* Nb2CSb in R-3m, neutral Nb vacancy defect (Vac_Nb), 28-atom cell, μi = μi(pure element): r2SCAN formation enthalpy 2.0 eV
* La-Rh-Ga compound La2RhGa in P2_1/m, (010)-oriented surface, 3.9-Å-thick slab: r2SCAN mean nearest-neighbor separation 2.572 Å, slab thickness between the outermost nuclei 2.049 Å, minimum atomic pair distance r_min 2.532 Å
* Pt5S2Se3Te5 in P3m1, neutral Se-on-Pt antisite (site 2 of 5), 60-atom cell: MS-PBEl electronic density of states near the Fermi level (within about 0.4 eV) 0.298 states/eV per atom
* MgCN2 in I-42d, (110)-oriented surface, 6.3-Å-thick slab: HSE06 mean nearest-neighbor separation 1.405 Å, slab thickness between the outermost nuclei 4.713 Å, minimum atomic pair distance r_min 1.183 Å
* U-Hg compound UHg2 in P6/mmm, (10-10)-oriented surface, 13.2-Å-thick slab: LDA workfunction 4.8 eV
* YIn2SnSe4 (yttrium indium tin selenide) in P2/m, neutral Sn-on-In antisite defect (Sn_In) (site 1 of 2), 32-atom supercell: r2SCAN avg. 1NN radial relaxation around the defect (+ outward, − inward) 0.001 Å, largest displacement magnitude among host-lattice atoms 0.032 Å
* K6InTe4Cl in P63mc, Sb substituting for Te (4-fold site), 1 in 8: r2SCAN+D3(BJ)-ATM total spin moment per cell 1 μ_B, maximum local spin moment 0.373 μ_B
* MgMoF6 (magnesium molybdenum fluoride) in C2/m, S on the F site (S_F) (site 1 of 2), 1 of 24 replaced: PBE0 (remark: doubtful) calculated largest Eg near the Fermi energy 3.113 eV